Calculated properties

## the product complex of the gas-phase protolysis RhF6 + HCOOH → Rh(HCOO)F5 + HF, quartet
ωB97X-D3(BJ) results
entropy minus the summed entropies of the isolated reactants, all at 1 bar and 298 K: -122.8 J/(mol K)
q_Hirshfeld (first reactant fragment): -0.39 e
net spin population on the first reactant fragment: 2.00

## product complex of the gas-phase silylation NbH3Cp2 + SiH4 → NbH3(SiH3)Cp + CpH, singlet state
ωB97X-D3(BJ) results
entropy minus the summed entropies of the isolated reactants, all at 1 bar and 298 K: -149.7 J/(mol K)
length of the extra carbon-silicon bond connecting the two reaction partners: 2.80 Å
Mayer bond order of the extra carbon–silicon bond connecting the two reactant fragments: 0.14
length of the shorter additional bond between the reactants (H-Si): 1.71 Å
bond order (Mayer) of the shorter extra hydrogen–silicon bond joining the two reactants: 0.42
r(H-Si) for the longer additional inter-reactant bond: 1.72 Å

## reactant complex of the gas-phase oxygen transfer RuH₂(PF₃)₃ + N₂O → RuH₂(O)(PF₃)₃ + N₂, singlet state
ωB97X-D3(BJ) results
entropy minus the summed entropies of the isolated reactants, all at 1 bar and 298 K: -155.8 J/(mol K)
length of the extra ruthenium-nitrogen bond connecting the two reaction partners: 2.14 Å
Mayer bond order of the extra ruthenium–nitrogen bond connecting the two reactant fragments: 0.17
q_Hirshfeld (first reactant fragment): -0.09 e

## ReCl₄···SiCl₄ product complex formed by gas-phase abstraction from ReCl₅ by SiCl₃, quartet state
ωB97X-D3(BJ) (ωB97X-V for some structures) results
entropy minus the summed entropies of the isolated reactants, all at 1 bar and 298 K: -165.7 J/(mol K)

## initial complex of YCl₃ with SiH(CH₃)₃ on the gas-phase ligand-exchange pathway to YHCl₂ + SiCl(CH₃)₃, singlet state
ωB97X-D3(BJ) results
entropy minus the summed entropies of the isolated reactants, all at 1 bar and 298 K: -147.1 J/(mol K)
length of the extra yttrium-silicon bond connecting the two reaction partners: 3.13 Å
Mayer bond order of the extra yttrium–silicon bond connecting the two reactant fragments: 0.14
length of the extra yttrium-carbon bond connecting the two reaction partners: 2.74 Å
Mayer bond order of the extra yttrium–carbon bond connecting the two reactant fragments: 0.20
q_Hirshfeld (first reactant fragment): -0.32 e

## product complex (PC) for Pt(CH₂CHCH₂)₂ + CH₃CH₂OH → Pt(CH₂CHCH₂)(CH₃CH₂O) + CH₃CHCH₂ (protolysis, gas phase), singlet state
ωB97X-D3(BJ) results
entropy minus the summed entropies of the isolated reactants, all at 1 bar and 298 K: -160.6 J/(mol K)
q_Hirshfeld (first reactant fragment): 0.31 e

## product complex of the gas-phase ligand exchange Rh(CH2CHCH2)3 + Al(N(CH3)2)3 → Rh(CH2CHCH2)2(N(CH3)2) + Al(CH2CHCH2)(N(CH3)2)2, singlet state
ωB97X-D3(BJ) results
entropy minus the summed entropies of the isolated reactants, all at 1 bar and 298 K: -220.3 J/(mol K)
length of the extra rhodium-nitrogen bond connecting the two reaction partners: 2.21 Å
Mayer bond order of the extra rhodium–nitrogen bond connecting the two reactant fragments: 0.34
q_Hirshfeld (first reactant fragment): 0.03 e

## product complex of the gas-phase abstraction Ru(cod)(CO)3 + O → Ru(cyclo[CH2CH2CHCHCH2CHCHCH])(CO)3 + OH, triplet; cod: 1,5-cyclooctadiene
ωB97X-D3(BJ) results
entropy minus the summed entropies of the isolated reactants, all at 1 bar and 298 K: -91.3 J/(mol K)
length of the extra ruthenium-oxygen bond connecting the two reaction partners: 2.03 Å
Mayer bond order of the extra ruthenium–oxygen bond connecting the two reactant fragments: 0.79
q_Hirshfeld (first reactant fragment): 0.44 e
net spin population on the first reactant fragment: 1.95

## product complex of the gas-phase abstraction Cu(hfac)(cod) + OH → Cu(cyclo[CH2CH2CHCHCH2CHCHCH])(hfac) + H2O, doublet; cod: 1,5-cyclooctadiene, hfac: hexafluoroacetylacetonate
ωB97X-D3(BJ) results
entropy minus the summed entropies of the isolated reactants, all at 1 bar and 298 K: -117.1 J/(mol K)
q_Hirshfeld (first reactant fragment): 0.17 e
net spin population on the first reactant fragment: 1.00

## intermediate of the gas-phase protolysis WH2Cp2 + PH3 → WH2(PH2)Cp + CpH, singlet state, reacting bonds present: old W–C and new W–P only
ωB97X-D3(BJ) results
entropy minus the summed entropies of the isolated reactants, all at 1 bar and 298 K: -140.2 J/(mol K)
length of the extra tungsten-hydrogen bond connecting the two reaction partners: 1.70 Å
Mayer bond order of the extra tungsten–hydrogen bond connecting the two reactant fragments: 0.87
q_Hirshfeld (first reactant fragment): 0.24 e

## an intermediate of the gas-phase ligand exchange IrHF5 + AlH3 → IrH2F4 + AlH2F, quartet, whose only reacting bonds are the old Ir-F and the new Al-F
ωB97X-D3(BJ) results
entropy minus the summed entropies of the isolated reactants, all at 1 bar and 298 K: -102.6 J/(mol K)
length of the extra fluorine-aluminum bond connecting the two reaction partners: 1.88 Å
Mayer bond order of the extra fluorine–aluminum bond connecting the two reactant fragments: 0.52
q_Hirshfeld (first reactant fragment): -0.12 e
net spin population on the first reactant fragment: 2.02

## initial complex of Al(C₂H₅)F₂ with Zn(C₂H₅)₂ on the gas-phase ligand-exchange pathway to Al(C₂H₅)₂F + Zn(C₂H₅)F, singlet state
ωB97X-D3(BJ) results
entropy minus the summed entropies of the isolated reactants, all at 1 bar and 298 K: -175.8 J/(mol K)
q_Hirshfeld (first reactant fragment): -0.25 e